According to DFT-HSE06, a neutral S interstitial in Sc4PSe2S (space group P2/m) (32-atom cell) has a density of states within about 0.4 eV of the Fermi level of 0.322 states/eV per atom.
According to DFT-PBEsol, the (1 0 0) surface plane of tetragonal CaScSb (space group I4/mmm) (8.9 Å film) has a surface energy of 0.99 J/m2.
At the PET-MAD-S 1.6 (machine-learned potential) level, PdAuAgIn (space group I-4m2) shows a formation energy of -0.28 eV/atom.
At the DFT (LDA) level, the neutral zinc vacancy (V_Zn) (14-fold site) in triclinic MgCu2Zn10 (space group P-1) (26-atom cell, from the pure elements) (remark: doubtful: it includes the strain energy of another functional's geometry) shows a formation energy of 0.59 eV.
According to r2SCAN+SOC, the (1 0 0) surface plane of tetragonal TiNb7 (space group I4/mmm) (11.5 Å film) (remark: doubtful: it includes the strain energy of another functional's geometry) has a surface energy of 2.17 J/m2.
According to DFT (LDA), trigonal Na2LiCoH6 (space group P-3m1) (remark: doubtful: it includes the strain energy of another functional's geometry) has a formation energy of -0.48 eV/atom.
According to r2SCAN+rVV10, orthorhombic Al3InPAsSb2 (space group Amm2) has a calculated band gap of 0.69 eV.
At the DFT-PBEsol level, lanthanum at the yttrium position (La_Y) (15-fold site) in hexagonal Y5Sb3 (space group P63/mcm) (1 in 20) shows a substitution energy of 0.13 eV.